| Compound | Space group | System | Functional | Remark | Result |
|---|---|---|---|---|---|
| isolated K atom dissolved in a-SiO2 (OH:Si = 1:6) | - | +1 charge state, Fermi level at the middle of the gap, averaged over supercells using the most stable site in each | r2SCAN+rVV10 on r2SCAN geometries | not checked against measurements; the glass is a bond-switching model | formation energy with μ_K = E(bulk K) -2.92 eV; dissolution energy with respect to a free K atom -3.84 eV |
| WN | #221 | Cu at an interstitial site | optB86b-vdW on r2SCAN geometries | not checked against measurements | heat of solution of Cu from bulk copper 2.41 eV |
| K atom inserted into amorphous W2N | - | relaxed from the largest voids, site-averaged | r2SCAN meta-GGA | not checked against measurements; a learned potential made the glass | formation energy with μ_K = E(bulk K) 1.28 eV |
| hydrogenated a-SiC containing 42 atom % H (Si40C44H60 supercell) | - | one Kr atom, lowest-energy site in one cell, centered 2.27 Å from the nearest atom of the pristine glass, shortest contact Kr–H 2.40 Å | rev-vdW-DF2 on r2SCAN+rVV10 geometries | not checked against measurements; the glass is a bond-switching model | energy of solution from the gas phase (negative if energetically favourable) 0.28 eV |
| amorphous C96H54 (a-C:H, [H] = 36 at.%) | - | one H2 molecule, lowest-energy interstitial site of one cell, centre 2.58 Å from the nearest pristine host atom, shortest nonbonded contact H···H 2.43 Å | PBE0-D3(BJ) on r2SCAN+rVV10 geometries | not checked against measurements; the glass is a bond-switching model | energy of solution from the gas phase (negative if energetically favourable) -0.16 eV |
| Ti5Si3 | #193 | bound O–vacancy pair, with the vacancy on the Ti site,, the lowest of the inequivalent Ti sites, O next to 5 Ti, including the vacancy's formation, O taken from O2 gas, removed Ti referred to the pure element | PBEsol on rescaled r2SCAN geometries | not checked against measurements; a site further from the vacancy may bind it more | solution energy E_sol excluding zero-point energy -2.08 eV; solution energy including r2SCAN zero-point energy -2.05 eV |
| Ti2CN | #141 | Co dopant on a Ti site, atomically ordered alloy | r2SCAN meta-GGA | not checked against measurements | heat of solution of cobalt (references: bulk Co and bulk Ti) 4.34 eV |
| Si36F8O68 model of FSG (SiOF) containing 7 atom % F | - | one Ar atom, lowest-energy site in one cell, centered 3.13 Å from the nearest atom of the pristine glass, shortest contact Ar–O 3.19 Å | r2SCAN on r2SCAN+rVV10 geometries | not checked against measurements; the glass is a bond-switching model | energy of solution from the gas phase (negative if energetically favourable) -0.06 eV |